| crystal | system | theory | remark | result |
|---|---|---|---|---|
| amorphous Ga-Zn oxide (Ga:Zn = 5:1) | O atom (of a hydroxyl; neighbours Ga at 2.03 Å (which has 4 O), Ga at 2.10 Å (5 O), Zn at 2.36 Å (5 O); H at 0.981 Å; 0.98 Å from the defect) at interstitial H (charge +1; as a hydroxyl; nearest metals Ga at 2.4 Å, Ga at 2.4 Å, Ga at 2.5 Å, Ga at 2.9 Å and Zn at 3.1 Å), 1 eV broadening, energy scale calibrated to ZnO's measured peak | r2SCAN with a full core hole | such values missed their lab check; a learned potential made the glass | X-ray absorption onset E_onset at the O K edge (0.25 Mb criterion) 533.56 eV; centroid energy of the O K-edge absorption spectrum between 528 and 548 eV 539.28 eV; location of the 1st of 3 maxima in the O K-edge absorption cross-section 535.1 eV; energy of the 2nd of 3 peaks in the O K-edge XANES 536.9 eV; O K-edge XANES peak position (peak 3 of 3) 538.7 eV |
| amorphous InGaZnO_x (In/Ga/Zn molar ratio 3/2/1) | O atom (neighbours Zn at 2.08 Å (which has 4 O), In at 2.15 Å (6 O), In at 2.18 Å (6 O), In at 2.23 Å (6 O); 2.7 Å from the defect) at an O vacancy (charge +2; the missing O was bonded to 1 Ga and 3 Zn; nearest metals Zn at 2.4 Å, Zn at 2.5 Å, Zn at 2.6 Å, Ga at 2.7 Å and In at 3.1 Å), broadened by 1 eV, energy scale aligned to the experimental peak of ZnO | r2SCAN with half a core hole | such values missed their lab check; a learned potential made the glass | X-ray absorption onset E_onset at the O K edge (0.25 Mb criterion) 531.43 eV; centroid energy of the O K-edge absorption spectrum between 528 and 548 eV 538.30 eV; location of the 1st of 2 maxima in the O K-edge absorption cross-section 533.1 eV; energy of the 2nd of 2 peaks in the O K-edge XANES 540.1 eV |
| amorphous In-Ga-Zn oxide (In:Ga:Zn = 2:3:1) | O atom (neighbours Zn at 1.97 Å (which has 4 O), Zn at 2.05 Å (6 O), In at 2.08 Å (6 O), In at 2.09 Å (5 O)), defect-free, quenched sample 1, 1 eV broadening, energy scale calibrated to ZnO's measured peak | r2SCAN with a full core hole | such values missed their lab check; a learned potential made the glass | X-ray absorption onset E_onset at the O K edge (0.25 Mb criterion) 531.96 eV; centroid energy of the O K-edge absorption spectrum between 528 and 548 eV 538.69 eV; location of the 1st of 3 maxima in the O K-edge absorption cross-section 536.4 eV; energy of the 2nd of 3 peaks in the O K-edge XANES 539.0 eV; O K-edge XANES peak position (peak 3 of 3) 546.5 eV |
| amorphous oxide of Ga and Zn in the atomic ratio 2:1 | O atom (neighbours Zn at 1.81 Å (which has 4 O), Zn at 1.84 Å (4 O), Zn at 1.91 Å (5 O)), non-defective cell, melt-quench realization 2, spectrum broadened by 1 eV, photon energies calibrated using the experimental ZnO peak | r2SCAN with half a core hole | such values missed their lab check; a learned potential made the glass | X-ray absorption onset E_onset at the O K edge (0.25 Mb criterion) 531.48 eV; centroid energy of the O K-edge absorption spectrum between 528 and 548 eV 539.46 eV; location of the 1st of 4 maxima in the O K-edge absorption cross-section 534.9 eV; energy of the 2nd of 4 peaks in the O K-edge XANES 537.4 eV; O K-edge XANES peak position (peak 3 of 4) 539.4 eV; energy of the 4th of 4 peaks in the oxygen K-edge X-ray absorption spectrum 545.4 eV |
| amorphous InGaZnO_x (In/Ga/Zn molar ratio 3/1/1) | O atom (neighbours Zn at 1.84 Å (which has 4 O), Ga at 1.87 Å (4 O), In at 2.16 Å (6 O); 2.16 Å from the defect) at an O vacancy (charge +2; the missing O was bonded to 1 In, 1 Ga and 1 Zn; nearest metals In at 2.1 Å, Ga at 2.1 Å, Zn at 2.4 Å, In at 3.2 Å and Ga at 3.3 Å), broadened by 1 eV, energy scale aligned to the experimental peak of ZnO | r2SCAN with a full core hole | such values missed their lab check; a learned potential made the glass | X-ray absorption onset E_onset at the O K edge (0.25 Mb criterion) 531.78 eV; centroid energy of the O K-edge absorption spectrum between 528 and 548 eV 538.86 eV; location of the 1st of 3 maxima in the O K-edge absorption cross-section 533.3 eV; energy of the 2nd of 3 peaks in the O K-edge XANES 536.7 eV; O K-edge XANES peak position (peak 3 of 3) 544.0 eV |
| a-InGaZnO4 at a low density of 4.75 g/cm³ | O atom (neighbours Zn at 1.89 Å (which has 4 O), Zn at 2.01 Å (4 O), In at 2.07 Å (5 O)), non-defective cell, melt-quench realization 7, spectrum broadened by 1 eV, photon energies calibrated using the experimental ZnO peak | r2SCAN with a full core hole | such values missed their lab check; a learned potential made the glass | X-ray absorption onset E_onset at the O K edge (0.25 Mb criterion) 531.13 eV; centroid energy of the O K-edge absorption spectrum between 528 and 548 eV 538.35 eV; location of the 1st of 2 maxima in the O K-edge absorption cross-section 534.2 eV; energy of the 2nd of 2 peaks in the O K-edge XANES 541.4 eV |
| amorphous Ga-Zn oxide (Ga:Zn = 1:5) | O atom (neighbours Zn at 1.92 Å (which has 4 O), Zn at 1.92 Å (3 O), Zn at 1.99 Å (4 O), Zn at 2.08 Å (4 O)), defect-free, quenched sample 5, 1 eV broadening, energy scale calibrated to ZnO's measured peak | r2SCAN with half a core hole | such values missed their lab check; a learned potential made the glass | X-ray absorption onset E_onset at the O K edge (0.25 Mb criterion) 532.00 eV; centroid energy of the O K-edge absorption spectrum between 528 and 548 eV 538.95 eV; O K-edge absorption peak energy (single peak) 537.4 eV |
| amorphous InGaZnO_x (In/Ga/Zn molar ratio 5/1/3) | O atom (neighbours In at 2.06 Å (which has 4 O), In at 2.21 Å (6 O), In at 2.24 Å (5 O), In at 2.25 Å (6 O); 2.52 Å from the defect) at an O vacancy (charge +2; the missing O was bonded to 3 In and 1 Zn; nearest metals Zn at 2.2 Å, In at 2.4 Å, In at 2.5 Å, In at 2.6 Å and In at 3.0 Å), broadened by 1 eV, energy scale aligned to the experimental peak of ZnO | r2SCAN with a full core hole | such values missed their lab check; a learned potential made the glass | X-ray absorption onset E_onset at the O K edge (0.25 Mb criterion) 531.38 eV; centroid energy of the O K-edge absorption spectrum between 528 and 548 eV 538.44 eV; location of the 1st of 4 maxima in the O K-edge absorption cross-section 533.1 eV; energy of the 2nd of 4 peaks in the O K-edge XANES 537.6 eV; O K-edge XANES peak position (peak 3 of 4) 540.6 eV; energy of the 4th of 4 peaks in the oxygen K-edge X-ray absorption spectrum 546.5 eV |
| amorphous oxide of In and Ga in the atomic ratio 3:1 | O atom (neighbours Ga at 1.85 Å (which has 4 O), In at 2.10 Å (6 O), In at 2.24 Å (6 O)), non-defective cell, melt-quench realization 5, spectrum broadened by 1 eV, photon energies calibrated using the experimental ZnO peak | r2SCAN with half a core hole | such values missed their lab check; a learned potential made the glass | X-ray absorption onset E_onset at the O K edge (0.25 Mb criterion) 531.74 eV; centroid energy of the O K-edge absorption spectrum between 528 and 548 eV 538.26 eV; location of the 1st of 4 maxima in the O K-edge absorption cross-section 534.1 eV; energy of the 2nd of 4 peaks in the O K-edge XANES 537.7 eV; O K-edge XANES peak position (peak 3 of 4) 540.4 eV; energy of the 4th of 4 peaks in the oxygen K-edge X-ray absorption spectrum 544.6 eV |
| amorphous oxide of Ga and Zn in the atomic ratio 1:2 | O atom (neighbours Ga at 1.83 Å (which has 4 O), Zn at 1.91 Å (4 O), Zn at 1.91 Å (4 O)), defect-free, quenched sample 7, rearranged to a lower-energy structure, broadened by 1 eV, energy axis aligned to the experimental ZnO peak | r2SCAN with half a core hole | such values missed their lab check; a learned potential made the glass | X-ray absorption onset E_onset at the O K edge (0.25 Mb criterion) 532.26 eV; centroid energy of the O K-edge absorption spectrum between 528 and 548 eV 539.20 eV; location of the 1st of 3 maxima in the O K-edge absorption cross-section 536.6 eV; energy of the 2nd of 3 peaks in the O K-edge XANES 539.6 eV; O K-edge XANES peak position (peak 3 of 3) 545.5 eV |
| amorphous InGaZnO_x (In/Ga/Zn molar ratio 5/1/6) | O atom (neighbours Zn at 1.98 Å (which has 5 O), Zn at 2.02 Å (4 O), In at 2.20 Å (6 O), In at 2.33 Å (5 O)), non-defective cell, melt-quench realization 5, spectrum broadened by 1 eV, photon energies calibrated using the experimental ZnO peak | r2SCAN with half a core hole | such values missed their lab check; a learned potential made the glass | X-ray absorption onset E_onset at the O K edge (0.25 Mb criterion) 531.83 eV; centroid energy of the O K-edge absorption spectrum between 528 and 548 eV 538.41 eV; location of the 1st of 5 maxima in the O K-edge absorption cross-section 534.1 eV; energy of the 2nd of 5 peaks in the O K-edge XANES 538.9 eV; O K-edge XANES peak position (peak 3 of 5) 541.8 eV; energy of the 4th of 5 peaks in the oxygen K-edge X-ray absorption spectrum 543.3 eV |
| amorphous In-Ga oxide (In:Ga = 1:2) | O atom (neighbours Ga at 1.87 Å (which has 4 O), Ga at 1.88 Å (4 O), Ga at 1.91 Å (4 O)), defect-free, quenched sample 5, 1 eV broadening, energy scale calibrated to ZnO's measured peak | r2SCAN with a full core hole | such values missed their lab check; a learned potential made the glass | X-ray absorption onset E_onset at the O K edge (0.25 Mb criterion) 533.14 eV; centroid energy of the O K-edge absorption spectrum between 528 and 548 eV 538.62 eV; location of the 1st of 2 maxima in the O K-edge absorption cross-section 534.6 eV; energy of the 2nd of 2 peaks in the O K-edge XANES 537.7 eV |